Computed values

| Compound | Space group | Case | Functional | Remark | Result |
|---|---|---|---|---|---|
| Zr3TiMo2N6 | C2/m | (100) surface, 15.5 Å film | HSE03 | doubtful: it includes the strain energy of another functional's geometry | E_surf 2.04 J/m2 |
| ScBiSb2Se6 | Cm | sheet, thickness of 2 layers | HSE06+D3 | - | mean NN distance 2.714 Å; height difference Δz between the highest and lowest atoms 16.58 Å; average spacing between adjacent layers 9.802 Å |
| CaCu2Zn2 | I4/mmm | (100) surface, 6.2 Å film | BLYP | - | work function 2.62 eV |
| RbSnCl2I | P-1 | neutral native Rb interstitial (Rb(i)), supercell of 30 atoms | HSE06 | - | computed largest spacing between adjacent energy levels near the Fermi level 1.600 eV; computed ε(lowest unoccupied) − ε(highest occupied) 1.088 eV; net magnetic moment of the simulation cell (spin only) 1 Bohr magnetons; largest single-site spin moment (m_max) 0.177 Bohr magnetons |
| TiAl3 | I4/mmm | Mg substituting for Ti (site 1 of 2), 12.5% Mg | r2SCAN | - | DOS within ~0.4 eV of E_F 0.362 states/eV per atom |
| Rh3PtGa2 | P2/m | neutral antisite Ga on the Pt sublattice (GaPt), 24-atom cell, chemical potentials of the pure elements | r2SCAN | - | energy of formation -0.95 eV |
| AgBO2 | C2/m | neutral native Ag interstitial (Ag(i)), 32-atom cell, chemical potentials of the pure elements | optB86b-vdW | doubtful: it includes the strain energy of another functional's geometry | energy of formation 2.20 eV |
| SrCa5O6 | C2/m | - | PBEsol | - | average volume per atom 14.1 A^3/atom |
| Hf2SnSe6 | P-31m | - | HSE06+D3 | - | computed band-gap energy 0.72 eV |
| super-Cmcm InSb | - | Bi substituting for In (BiIn) (site 2 of 2), 1-in-12 replacement | r2SCAN | doubtful: this method may have relaxed the cell to another structure than the given one | DOS within ~0.4 eV of E_F 0.367 states/eV per atom |
| ScZrGa4 | Imm2 | Ta substituting for Sc (TaSc), doped with 25% tantalum | PBEsol+SOC | - | DOS within ~0.4 eV of E_F 0.326 states/eV per atom |
| Y4Ir7Ge6 | Im-3m | neutral antisite Ge on the Ir sublattice (GeIr) (4-fold site), supercell of 34 atoms | HSE06 | - | DOS within ~0.4 eV of E_F 0.197 states/eV per atom |
| Y3GeTe2 | Immm | (100) surface, 6.3 Å film | HSE06 | - | DOS within ~0.2 eV of E_F 0.513 states/eV per atom |
| CaMgIn | P-62m | (10-10) surface, 6.9-Å-thick slab | r2SCAN | - | E_surf 0.89 J/m2 |
| IrIn2 | I4/mcm | (101) surface, 10.7-Å-thick slab | HSE03+SOC | doubtful: it includes the strain energy of another functional's geometry | E_surf 0.81 J/m2 |
| PdIn3 | Cmcm | - | r2SCAN | - | average volume per atom 21.8 A^3/atom |
| ordered Sr0.25Ca1.75Ni | P1 | - | PBEsol | - | computed band-gap energy 0.00 eV |
| BeTl2SiTe4 | - | (100) film, thickness ≈ 8 Å, indices referred to the ordered cell, S substituted for the outermost Te | HISS | - | computed band-gap energy 1.50 eV |
| Ru2CoCuAl2 | P4/mmm | - | PBEsol+DMFT | - | maximum long-time d-shell magnetic moment in the paramagnetic phase 0.257 Bohr magnetons; max. instantaneous d moment 1.491 Bohr magnetons; quasiparticle mass enhancement factor m*/m_b 1.323 |
| Y4AsPSe2 | P2/m | neutral antisite Se on the As sublattice (SeAs), 32-atom cell, chemical potentials of the pure elements | PBEsol | - | energy of formation -0.47 eV |
| Y2TaPt4Ge3 | C222 | Fe substituting for Pt (site 3 of 3), 1 in 12 | r2SCAN | - | DOS within ~0.4 eV of E_F 0.586 states/eV per atom |
| BaAlGeF | P4/nmm | neutral Cu interstitial (Cu(i)), supercell of 32 atoms | SCAN+rVV10 | - | computed ε(lowest unoccupied) − ε(highest occupied) 0.000 eV |
| Hf2PS2 | C2/m | - | r²SCAN+D3(BJ) | - | computed band-gap energy 0.00 eV |
| Sc4InAlN6 | P3m1 | Hg substituting for In (HgIn), 1-in-4 replacement | DD-RSH-CAM | doubtful | net magnetic moment of the simulation cell (spin only) 0.000 Bohr magnetons; largest single-site spin moment (m_max) 0.064 Bohr magnetons |